Calculated properties

- B2 VRu [Pm-3m]: r2SCAN+rVV10 electronic DOS in a window of about ±0.2 eV centered on the Fermi energy 1.507 states/eV per atom, Fermi velocity averaged over the Fermi surface 3.192 10⁵ m/s
- Ba₃Hf₃Sb₂P₄ [P1̄, No. 2]: DFT (r2SCAN) lowest Γ-point phonon frequency excluding acoustic modes (imaginary reported as negative) 63.24 cm⁻¹